Calculated properties

boron nitride (BN) (F-43m, No. 216), Zn incorporated on the B sublattice, charge +1, spin 1, about C3v symmetry, nucleus: B with 4 N at 1.56 to 1.57 Å, 2.8 Å from the atom with the most spin, mean of 3 alike / HSE06 hybrid DFT / C_Q(¹¹B): -0.11 MHz / atomic spin population (Voronoi partitioning): -0.003 electrons / site-projected net spin of s character (PAW sphere): -0.001 electrons / p-orbital spin population in the atom's PAW sphere: -0.002 electrons